First-principles data

At the DFT-PBEsol level, the V_Fe (q = 0) defect (site 2 of 2) in hexagonal intermetallic LaFe (P6₃/mmc) (supercell size: 32 atoms) (remark: doubtful) shows a total spin moment per cell of 16.43 Bohr magnetons.

According to r²SCAN+D3(BJ), a sheet of monoclinic Nb₂S₇Se₃Sn₃ (Cm) (2L) has an ionization potential (IP) of 5.69 eV.